First-principles data

With HSE06 on r2SCAN geometries, we obtain for interstitial lithium atom at a 30° Shockley partial dislocation in C (Fd-3m, cubic) (Burgers vector 1/6⟨112⟩, line along ⟨110⟩, glide plane (111), core structure: glide set, with its core atoms paired along the line, one defect per 10.1 Å of line) (remark: not checked against measurements) a lowest-formation-energy charge state in the dislocation core, E_F at midgap of 1 e, a lowest-formation-energy charge state in the bulk crystal, E_F at midgap of 1 e, a (+1/0) transition level above the bulk valence band maximum for the defect at the dislocation core of 3.55 eV and a (0/-1) transition level above the bulk valence band maximum for the defect at the dislocation core of 3.84 eV.
Calculations on Zn ad-cluster of 2 atoms on Ta(110) (before reaction with the surface) with r2SCAN+rVV10 (remark: this method missed its lab check) yield a heaped or upright form energy, taken relative to the flat-lying form of 1.38 eV.
Calculations on the transition state of the gas-phase protolysis Nb(N(CH3)2)5 + CH3OH → Nb(N(CH3)2)4(CH3O) + HN(CH3)2 (singlet PES) with ωB97X-D3(BJ) yield a r(H–N) for the bond being formed of 1.40 Å and a MBO of the forming H–N bond of 0.30.
Calculations on an isolated slab with 6 metal-atom layers built from bulk P42/nmc HfO2 in the (101) orientation (indexed on a 3.6 × 3.6 × 5.2 Å cell, with 2 H2O taken up on each face, doped with 1 Al for Hf and 1 interstitial H per 45 Å² cell, dopants in the second cation layer at the face with the lower vacuum level before doping) with r2SCAN on r2SCAN+rVV10 geometries (remark: not checked against measurements; the doped film is only metastable; sensitive to the arrangement of H) yield a change in vacuum level difference upon doping (initially higher-E_vac face minus initially lower-E_vac face) of -0.16 eV.
With rev-vdW-DF2, we obtain for the band of the Si-O stretch of OH bonded to Si (mixed with the bend of OH bonded to Si; motion of the slab's own bonds; 5 modes per cell) at the reacting site after the step O-H* + HfCl4 → O-HfCl3* + HCl on (111) face of silicon with one OH grafted onto each outermost silicon atom (simulation cell of 1.2 nm²) (remark: not checked against measurements; an idealized termination; the product may have lower forms) an I_IR per cell (E ⊥ surface) of 110 km/mol.
Calculations on the GeO2 model cluster Ge(OH)3-OGe(OH)3 at the second intermediate of its germanium–oxygen bond cleavage by HF in aqueous medium (6 further explicit waters, etchant at 1 mol/L, associative path; at this point: adduct) with ωB97M-V/SMD//B3LYP-D4 yield a Wiberg bond index of the Ge–O bond to the leaving group of 0.40, an intrinsic atomic orbital (IAO) charge on the Ge center of 1.78 e, an IAO partial charge of the leaving oxygen atom of -0.81 e and a Ge–F Wiberg index for the newly created bond of 0.52.
With r2SCAN+rVV10//rev-vdW-DF2, we obtain for bond cleavage in HCHO* to yield HCO* and H* on Ru(0001) with an acetylacetonate adlayer of 2.5 ligands nm⁻² (1.59 nm² cell, acac: acetylacetonate) (remark: not checked against measurements; an adsorbed state may be short-lived) a reaction energy at infinite separation of the adsorbed species of -0.43 eV.
Calculations on an O atom (of a hydroxyl; neighbours In at 2.25 Å (which has 5 O), In at 2.27 Å (5 O), In at 2.51 Å (7 O); H at 0.979 Å; 0.98 Å from the defect) at interstitial H (charge +1; as a hydroxyl; nearest metals Zn at 2.5 Å, In at 2.5 Å, In at 2.8 Å, In at 2.9 Å and Ga at 2.9 Å) in amorphous indium gallium zinc oxide with an atomic ratio of In:Ga:Zn = 3:1:2 with LAK on r2SCAN geometries (remark: such values missed their lab check; a learned potential made the glass) yield an oxygen-17 quadrupolar coupling C_Q of -5.70 MHz and a quadrupolar asymmetry of 0.24.
Calculations on the SiH2Cl2* → SiHCl2* + H* elementary reaction on Si-terminated IrSi ((011) facet, axes b < a < c) with an Si precoverage of 7.6 per nm² (A = 1.57 nm²) with RPBE//rev-vdW-DF2 (remark: the reactant is unbound in this method, so this means little) yield a reaction barrier measured from the adsorbed reactant of 0.30 eV.
With DFT (r2SCAN), we obtain for an O atom (bonded to 1 In and 2 Zn at 1.91 to 2.09 Å) in amorphous In-Zn oxide (In:Zn = 1:3) (defect-free, quenched sample 6) (remark: such values missed their lab check; a learned potential made the glass) an oxygen-17 quadrupolar coupling C_Q of 5.15 MHz and a quadrupolar asymmetry of 0.32.
With PBEsol on HSE06 geometries, we obtain for yttrium replacing aluminum neighboring magnesium replacing aluminum (Y_Al–Mg_Al) in alpha-Al2O3 (charge 0, spin 1/2, about C1 symmetry, nucleus: Al with 6 O at 1.80 to 1.99 Å, 1.97 Å from the atom with the most spin) (remark: the isotropic part lacks core polarization) an a_iso(²⁷Al) of -12.5 MHz and an axial part b of the aluminum-27 hyperfine interaction (A∥ = A_iso + 2b) of -0.55 MHz.
Calculations on a Si atom (bonded to 3 O at 1.63 to 1.65 Å and 1 B at 2.02 Å; bonded to the added B; 0.3 Å into the Si from the interface) at a Si dangling bond (backed by three Si, a model of the Pb1 centre) with B in place of the Si (charge -1; spin moment 1 μB; 1.0 Å into the Si from the interface) in a stack of SiO2 on Si(001) with PBEsol ΔSCF on HSE06 geometries (remark: atoms' shifts narrowly missed their lab check; one small model of the interface; the frozen core made Si's shifts 12% too large in test molecules) yield an initial-state term of the Si 2p XPS chemical shift, measured from the mean peak position within the Si layer of the defect-free model of 0.15 eV and a ΔBE(Si 2p), final-state term, w.r.t. mean line inside defect-free Si of 1.13 eV.
Calculations on TiAl (P4/mmm) (L10 structure, in uniaxial strain normal to (001), lateral lattice held) with RPBE (remark: past the first instability in r2SCAN) yield a true stress in tension at 42% strain of 24.2 GPa.
Calculations on the band of the Si-O stretch of OH bonded to Si (mixed with the bend of OH bonded to Si; motion of the slab's own bonds; 5 modes per cell) at the reacting site before the step O-SiMe3* + Sn(NMe2)4 → O-Sn(NMe2)3* + SiMe3(NMe2) (earlier: SiMe3(NMe2) binds at O-H and loses NMe2 as HNMe2) on α-cristobalite SiO2(101) surface with 4.9 single silanol groups per nm² (simulation cell of 1.6 nm²) with rev-vdW-DF2 (remark: not checked against measurements) yield an I_IR per cell (E ⊥ surface) of 350 km/mol.
With HSE06 on r2SCAN geometries, we obtain for an O atom (bonded to 1 In and 2 Ga at 1.82 to 2.11 Å) in amorphous indium-gallium oxide (1:5 In:Ga) (defect-free, melt-quenched sample 7) (remark: such values missed their lab check; a learned potential made the glass) an oxygen-17 quadrupolar coupling C_Q of 6.32 MHz.
Calculations on the reaction Zn(C2H5)2* → Zn(C2H5)* + C2H5* on Rh(111) precovered with 5.0 C2H5 per nm² (1.01 nm² cell) with RPBE//rev-vdW-DF2 (remark: an adsorbed state may be short-lived; only a state on top of the layer, and a chemisorbed one may have been missed; the saddle has no imaginary mode on a rigid slab; getting through the layer probably has a higher barrier; the saddle is mainly another motion than the bond's breaking; the reactant is unbound in this method, so this means little) yield a reaction barrier measured from the adsorbed reactant of 1.33 eV.
Calculations on an N atom (in F2N; bonded to 2 F, and to Pd of the surface) of reacted NF3 (split into F2N (on Pd) and F (on Pd)) on bare Pd(111) (coverage 0.95 per nm²) with r2SCAN on r2SCAN+rVV10 geometries (remark: other products may be lower) yield an atoms-in-molecules (AIM) charge on N in the ground state of 0.38 e, a final-state Bader charge of N, including the core-hole charge of 0.13 e and a Bader electron gain ΔN of the adsorbate in response to core ionization (overestimates the transferred charge) of 0.88.
With ωB97M-V//ωB97X-D3(BJ), we obtain for the gas-phase dissociative electron attachment e⁻ + Y(iPr)Cl2 → YCl2⁻ + iPr (remark: not checked against measurements) a reaction threshold energy from thermochemistry at 0 K of 1.07 eV.
Calculations on the reaction Cu(acac)2(g) + SiH4(g) → Cu(s) + SiH3OC(CH3)(CHC(CH3)(O))(g) + CH3CHCH2(g) + 1/2 C2H4(g) + CO2(g) (acac: acetylacetonate) with rev-vdW-DF2 (remark: this method missed its lab check, putting depositions too far uphill) yield an electronic energy change of the reaction, ΔE of -0.72 eV, a reaction free energy ΔG(T = 200 °C, p_i = 1 bar for each gas) of -1.92 eV, a reaction free energy ΔG(T = 300 °C, p_i = 1 bar for each gas) of -2.17 eV and a reaction free energy ΔG(T = 400 °C, p_i = 1 bar for each gas) of -2.41 eV.
With r2SCAN+rVV10//rev-vdW-DF2, we obtain for the reaction HCHO* → CH2* + O* on Mo(110) precovered with 2.3 (Cp) per nm² (1.75 nm² cell) (remark: the same calculation in rev-vdW-DF2 missed its lab check on clean surfaces' barriers; any barrier to entering the layer is left out) an energy of the activated complex relative to the reactant in the gas phase of -2.12 eV.
Calculations on the band of the Si-H stretch of SiH bonded to three Si (one mode per cell) at the reacting site before the step H* + H* → H2(g) (at the two atoms of one dimer (Si-H and Si-H)) on otherwise clean Si0.75Ge0.25(001)-2×1 (simulation cell of 2.4 nm²) with DFT-PBEsol yield a ν̃_harm of 2103 cm^-1.
Calculations on zirconium replacing hafnium neighboring barium replacing hafnium (Zr_Hf–Ba_Hf) in monoclinic HfO2 (P21/c, monoclinic) (charge -1, spin 1/2, about C1 symmetry, nucleus: O with 1 O at 2.04 Å and 4 Hf at 2.12 to 2.74 Å, with the most spin) with hybrid DFT (HSE06) (remark: this charge is never the stable one) yield a p contribution to the site's PAW-sphere spin magnetisation of 0.448 electrons.
Calculations on interstitial Be in MgO (Fm-3m) (in the lowest form on its migration path) with hybrid DFT (HSE06) (remark: not checked against measurements) yield a relaxation volume in charge state +2 with the Fermi level at the valence band maximum of 11.1 Å3 and an Ω_rel for q = +2 with E_F at the conduction-band minimum of 31.7 Å3.
With DFT (r2SCAN), we obtain for an O vacancy with added F near the interface of SiO2 on the polar faces of 4H-SiC (3.1 Å into the amorphous SiO2 from interface 1, the Si face, (0001), of 4H-SiC against SiO2) (remark: one site in one model; the same calculation in HSE06 missed its lab check) a defect level (+1/0) above E_V of 4H-SiC of 2.09 eV and a defect level (0/-1) above E_V of 4H-SiC of 2.51 eV.